rhombohedral Sc4Ru2PdCu (space group R-3m) | r²SCAN | mean Bader basin volume (Sc): 10.5 Å³ | mean Bader basin volume (Ru): 25.2 Å³ | mean Bader basin volume (Pd): 22.6 Å³ | mean Bader basin volume (Cu): 18.6 Å³